Computed values

## Hf0.5Zr0.5O2 with tungsten on 6.25% of its cation sites and charge-compensating vacancies on 3.12% of its cation sites, in the polar orthorhombic Pca2_1 phase, no applied stress, one SQS realization with cell contents Zr15Hf14W2O64
r2SCAN+rVV10 results
remark: not checked against measurements
mean electronic dielectric constant: 5.00